KRbNaInF6 [F-43m] | HSE06 (remark: doubtful: the cell and its end members may not have kept one structure) | energy of mixing ΔE_mix (reference states: Rb2NaInF6 and K2NaInF6, both in space group Fm-3m): 0.893 meV atom⁻¹